- SrZrCu₁₀ [Pmmm], substitutional Zn on the Cu site (site 2 of 5), 1-in-20 replacement: MS-PBEl (remark: doubtful: it includes the strain energy of another functional's geometry) substitution energy E_sub -0.29 eV
- Zr₂TiAl₃ [P6₃/mmc]: PBEsol ΔH_f -0.43 eV/atom